Simulation summary

1. EuKP4O12 (#4): r2SCAN magnetic moment 0.33 μB/atom